As substituting for Se in Cd2ZnSeTe2 (space group Cm) (1 in 6) was studied in hybrid DFT (HSE06) (remark: doubtful: it includes the strain energy of another functional's geometry), where its substitutional energy equals 2.25 eV.

The (10-10) surface of Mg3ZnAl3Ge2 (space group P-62m) (5.8 Å film) was studied in r2SCAN+rVV10, where its density of states within about 0.2 eV of the Fermi energy equals 0.511 states/eV per atom.

The (100) facet of HfAgZn (space group #129) (7.8 Å thick film) was studied in DFT (r2SCAN), where its ⟨dNN⟩ equals 2.747 angstrom, its z_max − z_min of the slab's atomic positions equals 6.713 angstrom and its shortest interatomic distance equals 2.599 angstrom.

W3MoN4 (space group #31) was studied in hybrid DFT (HSE06) (remark: doubtful: it includes the strain energy of another functional's geometry), where its formation enthalpy equals -0.08 eV/atom.

Within r2SCAN+rVV10, the (10-10) facet of Hf2NiAsP (space group #194) (6.5 Å thick film) is found to have a density of states within about 0.2 eV of the Fermi energy of 0.295 states/eV per atom.

Ba2PtPdGa6 (space group R-3m) was studied in DFT-PBEsol, where its bulk elastic modulus equals 74 GPa.

Within DFT-PBEsol, a Zn_{Co} center in MnCo2Ge (space group #225) (site fraction 1/16) is found to have a density of states within about 0.4 eV of the Fermi energy of 0.417 states/eV per atom, a spin polarization ratio near the Fermi energy of 52.79 %, a net magnetic moment of the simulation cell (spin only) of 39 μ_B and a maximum local spin moment of 3.008 μ_B.

Within DFT (r2SCAN), the (11-20) facet of Nb4AgSnC2 (space group #187) (7.9 Å thick film) is found to have a density of states within about 0.2 eV of the Fermi energy of 0.565 states/eV per atom.

Within hybrid DFT (HSE06), Ta2Nb4CN5 (space group #12) is found to have a computed band-gap energy of 0.00 eV.

The (100) facet of K2LaReN4 (space group #82) (12.1 Å thick film) was studied in DFT-PBEsol, where its electron affinity χ equals 1.87 eV.

A neutral V_{Cu} center (next to 4 Cu, 1 Ni and 7 Pt) in Pt5NiCu6 (space group #71) (vs. pure elements, 36 atoms/cell) was studied in DFT-PBEsol, where its formation enthalpy equals 1.60 eV.

V substituting for Cr (14-fold site) in Cr (space group Pm-3n) (1 in 32) was studied in DFT (r2SCAN), where its a equals 4.515 angstrom, its average bond length at the dopant site (14 nearest neighbors) equals 2.635 angstrom and its volumetric strain based on volume per atom equals 0.433 %.

Li2IrI6 (space group P-31m) was studied in r2SCAN+D3(BJ), where its cell volume per atom equals 31.2 Å^3/atom.

NaLiTiTeO6 (space group #146) was studied in DFT-PBEsol (remark: doubtful), where its CBM effective mass equals 0.87 m0.

An As_{Ga} center in Mo2Ga2C (space group #194) (site fraction 1/16) was studied in hybrid DFT (HSE06), where its density of states within about 0.4 eV of the Fermi energy equals 0.273 states/eV per atom.

The (110) facet of AuSn (space group #62) (9.9 Å thick film) was studied in DFT (r2SCAN), where its surface energy per unit area equals 0.55 J/m2.

Within DFT (r2SCAN), La3Pt3InSn2 (space group #38) is found to have a cell volume per atom of 23.9 Å^3/atom.

The (110) facet of Sc2IrPt (space group #123) (9.1 Å thick film) was studied in hybrid DFT (HSE06), where its vacuum work function equals 4.05 eV.

Pb substituting for In (site 3 of 3) in NiIn6 (space group P4/mmm) (1 in 24) was studied in DFT (r2SCAN), where its density of states within about 0.4 eV of the Fermi energy equals 0.480 states/eV per atom.

A Zn_{Pt} center in Sr2PtPd3 (space group #166) (site fraction 1/4) was studied in DFT-PBEsol, where its substitutional energy equals 0.43 eV.

Cs2HfCl5I (space group #107) was studied in PET-OMat-S+D3(BJ) (machine-learned potential), where its formation enthalpy equals -2.20 eV/atom.

Within r2SCAN+rVV10, a Zn_{Ni} center in NbNiTe5 (space group #11) (site fraction 1/4) is found to have a density of states within about 0.4 eV of the Fermi energy of 0.330 states/eV per atom.

Within DFT (LDA), a neutral V_{Hf} center (next to 6 Te) in Hf2TaSe3Te3 (space group #156) (vs. pure elements, 36 atoms/cell) (remark: doubtful: it includes the strain energy of another functional's geometry) is found to have a formation enthalpy of 4.26 eV.

Co2P2O7 (space group #14) was studied in M05-2X (remark: not the ground state), where its computed largest eigenvalue gap in the neighborhood of the Fermi level equals 9.632 eV, its computed energy separation between the highest filled and lowest empty states equals 9.632 eV and its maximum local spin moment equals 2.819 μ_B.